First-principles data

adsorbed I atom on Cl-precovered Ru(0001), Cl precoverage 7.9 × 10¹⁴ cm⁻², periodic surface cell of 1.02 square nanometres
functional: rev-vdW-DF2
adsorbate net charge from Bader charge analysis: -0.06 e
Δφ on adsorption: 0.14 eV
upper end of the adsorbate's harmonic vibrational spectrum: 134 cm-1

TiBr4 on α-cristobalite SiO2(101) with 2.4 trimethylsiloxy and 2.4 OH groups per nm², adsorbed without dissociation, 0.61/nm²
functional: r2SCAN+rVV10
remark: distant slab atoms move, so it may depend on the cell's size; one of several forms of this termination
Q_Bader(adsorbate), net: 0.03 e
vacuum energy level shift on adsorption: 0.48 eV

Pt(MeCp)Me3 adsorbed on β-Si3N4(0001) with 6.0 F and 6.0 NH per nm², adsorbed without dissociation, 0.67/nm²
functional: r2SCAN+rVV10
Q_Bader(adsorbate), net: 0.04 e
vacuum energy level shift on adsorption: -0.15 eV

acetone adsorbed on bare Mo(110), adsorbed without dissociation, 0.89/nm²
functional: r2SCAN+rVV10
Q_Bader(adsorbate), net: -0.93 e
ΔΦ: -0.58 eV

aniline adsorbed on fluorinated monoclinic HfO2(-111), with 18.3 F per nm², adsorbed without dissociation, 0.76/nm²
functional: r2SCAN+rVV10
remark: the surface is metastable, as it has a lower form; a bond of the surface opens
Q_Bader(adsorbate), net: 0.18 e
vacuum energy level shift on adsorption: -0.91 eV

SiH2(NEt2)2 adsorbed on bare Ir(111), adsorbed without dissociation, 0.63/nm²
functional: r2SCAN+rVV10
remark: at best metastable, as a reacted form is lower in r2SCAN+rVV10
Q_Bader(adsorbate), net: 0.31 e
ΔΦ: -1.14 eV

MoCl5 on the Co(0001) surface covered by one monolayer of H occupying fcc threefold hollows, adsorbed without dissociation, 1.19/nm²
functional: r2SCAN+rVV10
remark: partly dissociated, with a bond stretched by over 18%
Q_Bader(adsorbate), net: -0.61 e
ΔΦ: 1.16 eV
adsorbate spin magnetic moment from Hirshfeld partitioning (absolute value): 2.09 μB

SF6 on bare TiO2 anatase (101), adsorbed without dissociation, 0.86/nm²
functional: r2SCAN+rVV10
Q_Bader(adsorbate), net: -0.01 e
vacuum energy level shift on adsorption: -0.28 eV

TiCl4 adsorbed on Si-terminated C54-TiSi2(111) precovered with 17.6 Ti per nm², 1.36 nm² cell
functional: rev-vdW-DF2
remark: it may split as it lands
adsorbate net charge from Bader charge analysis: -2.15 e
Δφ on adsorption: 0.32 eV
upper end of the adsorbate's harmonic vibrational spectrum: 278 cm-1

SiHI on the Co/Si-terminated (110) surface of CoSi2
functional: rev-vdW-DF2
adsorbate net charge from Bader charge analysis: -0.02 e
work function shift on adsorption at 1 adsorbate per 1.21 nm²: -0.21 eV
upper end of the adsorbate's harmonic vibrational spectrum: 2100 cm-1

BOC(CF3)(CHC(CF3)(O))* on Rh(211)
functional: rev-vdW-DF2
adsorbate net charge from Bader charge analysis: -0.65 e
work function shift on adsorption at 1 adsorbate per 1.78 nm²: 0.36 eV
upper end of the adsorbate's harmonic vibrational spectrum: 3025 cm-1

WF6 adsorbed on TiN(111) with a full monolayer of O at the next N lattice sites and 1/3 ML H bonded to the O, adsorbed without dissociation, 1.08/nm²
functional: r2SCAN+rVV10
remark: an idealized termination
Q_Bader(adsorbate), net: -0.50 e
ΔΦ: 1.81 eV
adsorbate spin magnetic moment from Hirshfeld partitioning (absolute value): 0.53 μB